According to PBEsol, the band of the Si-O stretch of OH bonded to Si (the lower in wavenumber of 2 such; one mode per cell) at the reacting site before the step O-Hf(C5H5)(NMe2)2* → O-HfH(C5H5)(NMe2)* + MeN=CH2 (earlier: HfCp(NMe2)3 binds at O-H and loses NMe2 as HNMe2) on alpha-cristobalite SiO$_{2}$ (101) surface carrying 4.9 × 10¹⁴ single silanols/cm² (1.6 nm² per periodic cell) has a ⟨d⟩ of the stretching bonds of 1.642 Å.
According to r2SCAN, the (B$_\text{N}$–O$_\text{N}$) defect complex in h-BN (at the measured lattice, charge +1, atom: O with 3 B at 1.46 to 1.52 Å, part of the defect) has a ground-state q$_{Bader}$(O) of -1.63 e.
At the ωB97M-V//ωB97X-D3(BJ) level, the gas-phase protolysis MnCp2 + HBr → MnCpBr + CpH shows an Eckart tunneling correction factor for the highest transition state at 100 °C of 1, an Eckart tunneling correction factor for the highest transition state at 200 °C of 1, an Eckart tunneling correction factor for the highest transition state at 300 °C of 1 and an Eckart tunneling correction factor for the highest transition state at 400 °C of 1.
At the r2SCAN level, a Zn atom (bonded to 4 O; 3.85 Å from the defect) at an O vacancy holding one H (charge -1; as H on metal; the missing O was bonded to 2 Ga and 1 Zn; nearest metals Ga at 1.4 Å, Ga at 2.0 Å, Zn at 2.0 Å, Ga at 3.3 Å and Ga at 3.5 Å) in amorphous gallium zinc oxide with an atomic Ga:Zn ratio of 1:1 (remark: not checked against measurements; a learned potential made the glass; metals trap two of the electrons; includes a lasting rearrangement of the glass; without the cell's charged background, about 0.2 eV higher per unit of positive charge; with the core hole its sign may differ) shows an initial-state ΔBE(Zn 1s) vs. the Zn mean in the defect-free film of -0.38 eV and a ΔE$_{B}$(Zn 1s, initial state) with respect to the same site in the defect-free cell of 0.04 eV.
According to r2SCAN, cleavage fracture along a (10-10) sheet of H_i defects in Ga1 N1 [No. 186] (hexagonal wurtzite, hydrogen at 3.02 atoms per nm² or 1 per 2 primitive cells in the plane, uncharged cell, split between atomic planes 1.84 Å apart exposing Ga and N on both surfaces, H on the relaxed free surface after separation) has a net Bader charge of hydrogen of 0.39 e, a shortest H-N interatomic distance of 1.02 Å, a z(H) − z(topmost host atom) of 0.78 Å and a magnetic moment on the H atom of 0.00 Bohr magnetons.
At the r2SCAN+rVV10 level, the etch step (*N)(*O)2Si(NH2) + H2O(g) → (*N)(*O)2Si(OH) + NH3(g) (H2O replacing NH2) on non-crystalline Si$_{2}$N$_{2}$O with functional groups at areal densities of 1.7 nm⁻² (NH$_{2}$), 3.4 nm⁻² (OH) and 3.4 nm⁻² (NH) (Si site with initial bond lengths Si-O 1.63, 1.64 Å and Si-N 1.71, 1.72 Å, breaking the 1.71 Å bond, 1.18 nm² cell) (remark: one patch of a glass that a learned potential made; one site of one small amorphous model; the surface is metastable, as it has a lower form) shows a charge q on the reacting N at the TS geometry by Hirshfeld partitioning of -0.17 e, a charge q on the reacting O at the TS geometry by Hirshfeld partitioning of -0.28 e and a charge q on the reacting H at the TS geometry by Hirshfeld partitioning of 0.10 e.
At the r2SCAN level, vacancy-mediated migration of Hf in Ti [No. 194] (substituting for Ti, as a complex with a vacant Ti site) (remark: a structure wasn't relaxed in its final electronic state) shows a μ(Hf) in the lowest-energy state of 0 Bohr magnetons, a ground-state relaxation volume of -1.8 Å³ and a shortest Hf-Ti distance in the lowest-energy state of 2.88 Å.
At the level of a mean-field microkinetic model on rev-vdW-DF2 (worse than guessing on published processes), thermal ALD of CuAl2 on Al-terminated θ-CuAl2(001) from Cu(P(CH3)3)(acac), then Al(CH3CH(CH2)CH3)3 (doses: 10 Pa for 2 s then 100 Pa for 10 s, with 5 s purges, acac: acetylacetonate) (remark: this model missed its lab check; the precursor already loosens a ligand as it lands; the model has no sink for the precursor's carbon, so any that stays limits growth; saturation is unsure, as dense layers rebuild the surface; the cycles deposit an excess of the co-reactant's metal, with solid Al2O3 favoured; the co-reactant alone keeps depositing its own metal; not yet steady) shows a net Cu gain per ALD cycle at a substrate temperature of 400 °C of 0.00 atoms/nm².
According to LAK on r2SCAN geometries, an O atom (bonded to 3 Ga; 3.67 Å from the defect) at an O vacancy (charge 0; the missing O was bonded to 2 In and 2 Ga; nearest metals Ga at 1.0 Å, Ga at 2.2 Å, In at 2.2 Å, In at 2.8 Å and Ga at 3.2 Å) in amorphous In-Ga oxide (In:Ga = 1:5) (remark: such values missed their lab check; a learned potential made the glass) has a ¹⁷O quadrupole coupling C_Q (eQV_zz/h) of 4.14 MHz.
According to r2SCAN, F on O's site next to a vacancy of O in α-Al2O3 [R-3c] (net spin 0 μB at charge +3 and 1 μB at charge +2, in a metastable form at charge +2) (remark: the pair isn't bound at some charges) has a generalized coordinate change ΔQ, charge states +3/+2 of 2.09 amu^½ Å and a peak atomic displacement for the +3/+2 charge-state pair of 0.23 Å.
At the r2SCAN molecular dynamics level, the recoil ejection of SiF from the surface of OH/H-terminated Si(100)-(2×1) (one of each per dimer, all OH on the same side of the row) after replacement of 3.4 OH per nm² by F (single 8.666 eV recoil event, entire SiF fragment knocked perpendicularly away from the surface, initially held by 3 Si–Si bonds with its Si atom 1.51 Å lower than the highest atom, lateral cell area 1.18 nm², 0 K) shows a maximum slab-atom displacement d$_{max}$ as the SiF clears the surface of 1.10 Å.
At the optB88-vdW on rev-vdW-DF2 geometries level, an ordered monolayer of the carboxylic acid C12H22O2 (R-COOH → RCOO* + ½ H2, R = undec-10-enyl) on bare Mo(110) (3.58 molecules per nm², 1 per cell) (remark: not checked against measurements; noisy by about 0.05 eV) shows a work function of the unfunctionalized surface of 4.85 eV.
At the r2SCAN level, an O atom (bonded to 4 Ga; 2.84 Å from the defect) at an O vacancy (charge +2; the missing O was bonded to 3 Ga; nearest metals Ga at 1.7 Å, Ga at 2.4 Å, Ga at 2.7 Å, Ga at 2.9 Å and Ga at 3.2 Å) in amorphous gallium zinc oxide with an atomic Ga:Zn ratio of 5:1 (remark: not checked against measurements; a learned potential made the glass; without the cell's charged background, about 0.2 eV higher per unit of positive charge; with the core hole its sign may differ) shows an initial-state ΔBE(O 1s) vs. the O mean in the defect-free film of 0.40 eV and a ΔE$_{B}$(O 1s, initial state) with respect to the same site in the defect-free cell of 0.44 eV.
At the RPBE//rev-vdW-DF2 level, Ni(tmeda)Cl2 adsorbed on Ni/Si-terminated NiSi(111) precovered with 3.9 I per nm² (1.54 nm² cell, tmeda: tetramethylethylenediamine) (remark: the same calculation in rev-vdW-DF2 missed its lab check on clean surfaces; it may split as it lands; may be bound too weakly, as this method favours another spin; it binds differently on the clean surface) shows a shift in adsorption energy vs. the clean surface (positive if weaker) of 0.95 eV.
According to rev-vdW-DF2 with HSE06 band edges, Al$_\text{Ta}$ in Aurivillius-phase SrBi$_{2}$Ta$_{2}$O$_{9}$ [No. 36] (chemical potentials referenced to the elemental phases) (remark: not checked against measurements) has a formation energy ΔE$_{f}$ with the Fermi level at the center of the bandgap of 2.79 eV and a lowest-formation-energy charge state at midgap of -2 e.
According to B2GP-PLYP-D3(BJ)//ωB97X-D3(BJ), gaseous Fe(OAc)3 (name: tris(acetato)iron) (remark: not checked against measurements; spin-contaminated) has an IP_vert of 10.56 eV and an AIE of 9.21 eV.